## LaCu₃Si₂ (C2/m)
DFT (r2SCAN) results
elastic constant C44: 56.9 GPa
elastic constant C55: 80.0 GPa
elastic constant C66: 60.8 GPa
elastic constant C15: -21.1 GPa
elastic constant C25: -1.3 GPa
elastic constant C35: 10.3 GPa

## CrTi(PO₄)₂ (P1)
r2SCAN+U results
elastic constant C45: 2.2 GPa
elastic constant C46: 3.7 GPa
elastic constant C56: -3.3 GPa

## C₁₄H₈CdN₄O₄ (P2₁/c)
r2SCAN+rVV10 results
elastic constant C46: -10.7 GPa

## SrCa2Se3 (Immm)
r2SCAN+rVV10 results
elastic constant C44: 26.5 GPa
elastic constant C55: 49.7 GPa
elastic constant C66: 26.7 GPa

## Sr2ScPd3Sn4 (P-4m2)
DFT (r2SCAN) results
elastic constant C11: 96.4 GPa
elastic constant C12: 46.2 GPa
elastic constant C13: 66.0 GPa
elastic constant C33: 102 GPa
elastic constant C44: 23.7 GPa
elastic constant C66: 24.2 GPa

## WS₈Cl₆ (P1̄)
r2SCAN+rVV10 results
elastic constant C24: -0.6 GPa
elastic constant C25: 0.5 GPa
elastic constant C26: -1.4 GPa
elastic constant C34: 0.3 GPa
elastic constant C35: -0.7 GPa
elastic constant C36: 0.1 GPa

## Ba₂EuTaO₆ (R3̄)
DFT (r2SCAN) results
elastic constant C11: 208 GPa
elastic constant C12: 122 GPa
elastic constant C13: 95.9 GPa
elastic constant C33: 205 GPa
elastic constant C44: 53.6 GPa
elastic constant C14: 5.5 GPa

## Ba₄LaPd₃O₁₂ (C2/m)
DFT (r2SCAN) results
elastic constant C46: 7.2 GPa

## W2NCl8 (P-1)
r2SCAN+U+rVV10 results
elastic constant C45: 0.6 GPa
elastic constant C46: -0.4 GPa
elastic constant C56: 0.5 GPa

## Sc₂CrVO₆ (R3)
r2SCAN+U results
elastic constant C15: -9.4 GPa

## BaCuIn₂ (Cmcm)
DFT (r2SCAN) results
elastic constant C11: 77.1 GPa
elastic constant C12: 31.4 GPa
elastic constant C13: 33.7 GPa
elastic constant C22: 60.3 GPa
elastic constant C23: 21.9 GPa
elastic constant C33: 83.5 GPa

## Sr₂Pt₃Ga₄Sn (P4̄m2)
DFT (r2SCAN) results
elastic constant C11: 116 GPa
elastic constant C12: 66.0 GPa
elastic constant C13: 84.3 GPa
elastic constant C33: 139 GPa
elastic constant C44: 24.8 GPa
elastic constant C66: 18.7 GPa

## C16H28Cu4I4N4O2S2 (P-1)
r2SCAN+rVV10 results
elastic constant C24: -3.6 GPa
elastic constant C25: 0.5 GPa
elastic constant C26: 1.2 GPa
elastic constant C34: 2.3 GPa
elastic constant C35: 1.1 GPa
elastic constant C36: -2.4 GPa

## Ca₂InGe (Amm2)
DFT (r2SCAN) results
elastic constant C44: 23.0 GPa
elastic constant C55: 35.8 GPa
elastic constant C66: 39.3 GPa

## LaCoGe₃ (I4mm)
DFT (r2SCAN) results
elastic constant C11: 189 GPa
elastic constant C12: 61.3 GPa
elastic constant C13: 62.0 GPa
elastic constant C33: 180 GPa
elastic constant C44: 54.4 GPa
elastic constant C66: 64.8 GPa

## InSnSe₃ (P1̄)
r2SCAN+rVV10 results
elastic constant C11: 32.8 GPa
elastic constant C12: 10.8 GPa
elastic constant C13: 23.9 GPa
elastic constant C22: 42.4 GPa
elastic constant C23: 24.1 GPa
elastic constant C33: 99.8 GPa

## La₅ZnPb₃ (P6₃/mcm)
DFT (r2SCAN) results
elastic constant C11: 85.5 GPa
elastic constant C12: 48.4 GPa
elastic constant C13: 26.9 GPa
elastic constant C33: 68.5 GPa
elastic constant C44: 21.2 GPa

## SrZnOTe (Pnma)
DFT (r2SCAN) results
elastic constant C44: 28.1 GPa
elastic constant C55: 19.3 GPa
elastic constant C66: 17.0 GPa

## Ca₆Mg₃Al (P2₁/m)
DFT (r2SCAN) results
elastic constant C46: 5.8 GPa

## Cs₂GaSb₂ (Pnma)
r2SCAN+rVV10 results
elastic constant C11: 29.5 GPa
elastic constant C12: 12.1 GPa
elastic constant C13: 5.4 GPa
elastic constant C22: 26.8 GPa
elastic constant C23: 5.2 GPa
elastic constant C33: 50.1 GPa

## ScNi₄Ge₂ (P4₂/mnm)
DFT (r2SCAN) results
elastic constant C11: 200 GPa
elastic constant C12: 137 GPa
elastic constant C13: 143 GPa
elastic constant C33: 261 GPa
elastic constant C44: 80.8 GPa
elastic constant C66: 85.2 GPa

## TlS (R3̄m)
r2SCAN+rVV10 results
elastic constant C11: 73.0 GPa
elastic constant C12: 48.2 GPa
elastic constant C13: 38.0 GPa
elastic constant C33: 59.6 GPa
elastic constant C44: 15.5 GPa
elastic constant C14: -1.6 GPa

## LaPtAl (P6̄2m)
DFT (r2SCAN) results
elastic constant C11: 116 GPa
elastic constant C12: 69.3 GPa
elastic constant C13: 83.3 GPa
elastic constant C33: 186 GPa
elastic constant C44: 49.4 GPa

## LaSeF (P6̄m2)
DFT (r2SCAN) results
elastic constant C11: 167 GPa
elastic constant C12: 88.2 GPa
elastic constant C13: 33.6 GPa
elastic constant C33: 142 GPa
elastic constant C44: 36.4 GPa

## As₅Te₇I (Cm)
r2SCAN+rVV10 results
elastic constant C11: 35.7 GPa
elastic constant C12: 8.2 GPa
elastic constant C13: 7.7 GPa
elastic constant C22: 85.8 GPa
elastic constant C23: 19.7 GPa
elastic constant C33: 31.3 GPa

## BaTiV₂O₈ (C2/m)
DFT (r2SCAN) results
elastic constant C44: 39.2 GPa
elastic constant C55: 25.8 GPa
elastic constant C66: 35.2 GPa
elastic constant C15: -18.7 GPa
elastic constant C25: -10.6 GPa
elastic constant C35: -4.1 GPa

## C₁₄H₂₈N₂O₁₂Zn (P1̄)
r2SCAN+rVV10 results
elastic constant C11: 27.6 GPa
elastic constant C12: 8.5 GPa
elastic constant C13: 13.2 GPa
elastic constant C22: 35.7 GPa
elastic constant C23: 30.3 GPa
elastic constant C33: 64.2 GPa

## Sr₂BiScO₆ (P2₁/c)
DFT (r2SCAN) results
elastic constant C44: 84.9 GPa
elastic constant C55: 77.2 GPa
elastic constant C66: 78.8 GPa
elastic constant C15: 1.5 GPa
elastic constant C25: 0.7 GPa
elastic constant C35: -0.7 GPa

## Mg₄In₂Ga₃ (C2/m)
DFT (r2SCAN) results
elastic constant C46: 1.0 GPa

## Tm₂Te₅ (Cmcm)
r2SCAN+rVV10 results
elastic constant C11: 105 GPa
elastic constant C12: 15.4 GPa
elastic constant C13: 73.8 GPa
elastic constant C22: 77.8 GPa
elastic constant C23: 16.0 GPa
elastic constant C33: 105 GPa

## La₂P₄O₁₃ (C2/c)
DFT (r2SCAN) results
elastic constant C44: 30.5 GPa
elastic constant C55: 33.6 GPa
elastic constant C66: 33.3 GPa
elastic constant C15: -2.7 GPa
elastic constant C25: -12.0 GPa
elastic constant C35: -27.1 GPa

## Ti₆Co₅ (Cmmm)
DFT (r2SCAN) results
elastic constant C11: 236 GPa
elastic constant C12: 100 GPa
elastic constant C13: 88.1 GPa
elastic constant C22: 232 GPa
elastic constant C23: 88.8 GPa
elastic constant C33: 251 GPa